C12H12AlCl2N in P2_1 / HSE06 / computed lowest direct bandgap: 3.95 eV / computed Eg^SOC: 3.93 eV